First-principles data

When RuAl$_{2}$(001) on top of SrZn$_{2}$P$_{2}$(0001) is calculated with r2SCAN+rVV10 with HSE06 band edges, the VBO (RuAl$_{2}$ relative to SrZn$_{2}$P$_{2}$) is 1.02 eV and the CBO (RuAl$_{2}$ relative to SrZn$_{2}$P$_{2}$) is 0.164 eV.
We ran r2SCAN+rVV10 with HSE06 band edges on BaSrTi$_{2}$O$_{6}$(100) [perovskite (110)] on top of CsCl(110) and found that its VBO (BaSrTi$_{2}$O$_{6}$ relative to CsCl) is 1.16 eV and its CBO (BaSrTi$_{2}$O$_{6}$ relative to CsCl) is -2.12 eV.